Calculated properties

At the LAK level, a neutral Ge interstitial in Ge3Si3N8 (space group R3) (28-atom cell, from the pure elements) (remark: doubtful: it includes the strain energy of another functional's geometry) shows an E_f of 10.02 eV.
According to PBEsol, neutral lead on the cadmium site in PbCdTe₂ (space group R3̄m, #166) (pure-element reservoirs, 28-atom supercell) has an E_f of -0.16 eV.
At the PET-OMAD-S (machine-learned potential) level, a neutral Sr vacancy in SrZn2Sb2 (space group P-3m1) (30-atom cell, from the pure elements) shows an E_f of 3.43 eV.
At the PBE level, a neutral mercury-site vacancy in ordered Cd₀.₅Hg₀.₅Se (space group P3m1, #156) (pure-element reservoirs, 36-atom supercell) shows an E_f of 2.21 eV.
According to vdW-DF, a neutral Mo-on-V antisite in VMo3N4 (space group P-3m1) (32-atom cell, from the pure elements) (remark: doubtful: it includes the strain energy of another functional's geometry) has an E_f of 1.95 eV.
At the r2SCAN level, a neutral lithium interstitial in zinc blende scandium nitride (space group F4̄3m, #216) (32-atom supercell, N-rich conditions) shows an E_f of 0.48 eV.
At the rVV10 level, a neutral antimony-site vacancy (site 1 of 2) in Ga₃AsSb₂ (space group P3m1, #156) (pure-element reservoirs, 24-atom supercell) (remark: doubtful: it includes the strain energy of another functional's geometry) shows an E_f of 2.08 eV.
At the PET-OMat-S (machine-learned potential) level, a neutral aluminum-site vacancy in wurtzite aluminum nitride (space group P6₃mc, #186) (36-atom supercell, Al-rich conditions) shows an E_f of 9.51 eV.
At the MACE-MPA-0 (machine-learned potential) level, a neutral nitrogen interstitial in B2 AuMg (space group Pm3̄m, #221) (32-atom supercell, Au-rich conditions) shows an E_f of 1.15 eV.
According to PBEsol, a neutral boron interstitial in TaV₄Mo (space group F4̄3m, #216) (pure-element reservoirs, 24-atom supercell) has an E_f of 0.80 eV.
At the PBEsol level, neutral sulfur on the selenium site in ordered CdS₀.₅Se₀.₅ (space group P4̄m2, #115) (32-atom supercell at +3% equibiaxial strain parallel to (001), pure elements as reservoirs) shows an E_f of -0.12 eV.
At the SevenNet-l3i5 (machine-learned potential) level, a neutral aluminum-site vacancy (site 4 of 4) in Al₄N₃P (space group Pm, #6) (+1.5% biaxial strain in the (001) plane of the ordered structure, 32-atom supercell, referenced to the pure elements) shows an E_f of 4.17 eV.
At the PBE level, a neutral Ga vacancy (site 1 of 2) in In3Ga2PAs4 (space group Cm) (30-atom cell, from the pure elements) shows an E_f of 3.16 eV.
According to SevenNet-l3i5 (machine-learned potential), neutral silicon on the germanium site in ordered TiSi₀.₅Ge₀.₅ (space group P2/m, #10) (pure-element reservoirs, 24-atom supercell) has an E_f of -0.09 eV.
According to PET-OMat-S (machine-learned potential), a neutral Au vacancy in Fe2Ni2AuCu (space group Pm) (36-atom cell, from the pure elements) has an E_f of 0.91 eV.
According to PBE, a neutral oxygen-site vacancy (next to 2 Hf and 1 Zr) in ordered Hf₀.₅Zr₀.₅O₂ (space group Cmmm, #65) (pure-element reservoirs, 24-atom supercell) has an E_f of 6.84 eV.
At the PBEsol level, a neutral silicon-site vacancy (next to 2 Pt, 4 Si and 4 Zr) in ZrPtSi₂ (space group Pmc2₁, #26) (pure-element reservoirs, 32-atom supercell) shows an E_f of 2.33 eV.
At the rVV10 level, a neutral Br vacancy (7-fold site) in BaThBr6 (space group Pmma) (32-atom cell, from the pure elements) (remark: doubtful: this method may have relaxed the cell to another structure than the given one) shows an E_f of 3.33 eV.
According to PBE, a neutral nitrogen-site vacancy (site 8 of 8) in ordered Sn₀.₅GeSi₁.₅N₄ (space group Pm, #6) (pure-element reservoirs, 28-atom supercell) has an E_f of 4.99 eV.
According to PBE, a neutral Ga vacancy (site 1 of 2) in GaAlN2 (space group P3m1) (32-atom cell, from the pure elements) (remark: doubtful: it includes the strain energy of another functional's geometry) has an E_f of 7.24 eV.
At the MACE-MPA-0 (machine-learned potential) level, neutral cobalt on the zinc site in Co₃ZnSi₅ (space group P3m1, #156) (pure-element reservoirs, 36-atom supercell) shows an E_f of 0.02 eV.
At the WC level, a neutral silicon-site vacancy (site 2 of 2) in VWSi₂C₄ (space group P3m1, #156) (pure-element reservoirs, 32-atom supercell) (remark: doubtful: it includes the strain energy of another functional's geometry) shows an E_f of 4.26 eV.
According to PBEsol, neutral selenium on the silver site in chalcopyrite silver indium selenide (pure-element reservoirs, 32-atom supercell) (remark: doubtful) has an E_f of 1.55 eV.
According to LDA, a neutral Zn vacancy in MgZnO2 (space group P3m1) (36-atom cell, from the pure elements) (remark: doubtful: it includes the strain energy of another functional's geometry) has an E_f of 6.09 eV.
At the PET-OMat-S (machine-learned potential) level, a neutral Ru-on-La antisite in C15 LaRu2 (space group Fd-3m) (24-atom cell, Ru-rich) shows an E_f of 2.33 eV.
According to LDA, a neutral Te vacancy (site 2 of 4) in hexagonal GeSb4Te7 (space group P-3m1) (36-atom cell, from the pure elements) has an E_f of 1.69 eV.
According to MACE-MPA-0+D3(BJ) (machine-learned potential), a neutral nitrogen-site vacancy (next to 1 Al) in YGaAl₂N₄ (space group P3m1, #156) (pure-element reservoirs, 32-atom supercell) has an E_f of 3.33 eV.
At the PET-OMat-S (machine-learned potential) level, a neutral cobalt-site vacancy in Co₂AlPb₂ (space group P3̄m1, #164) (pure-element reservoirs, 30-atom supercell) (remark: doubtful: it relaxed to a cell whose proportions differ from the given one's by over 8%) shows an E_f of -0.12 eV.
According to MACE-MPA-0 (machine-learned potential), a neutral scandium-site vacancy in ScInO₃ (space group R32, #155) (pure-element reservoirs, 40-atom supercell) has an E_f of 12.35 eV.
According to vdW-DF-C09, a neutral oxygen interstitial in beta-tin nitride (space group P6₃/m, #176) (28-atom supercell, N-rich conditions) (remark: doubtful: it includes the strain energy of another functional's geometry) has an E_f of -0.47 eV.
At the MACE-MPA-0 (machine-learned potential) level, a neutral silicon-site vacancy in epsilon-iron monosilicide (space group P2₁3, #198) (32-atom supercell, Si-rich conditions) shows an E_f of 2.80 eV.
According to PBE, a neutral Ba vacancy in matlockite-type BaFCl (space group P4/nmm) (24-atom cell, from the pure elements) has an E_f of 11.04 eV.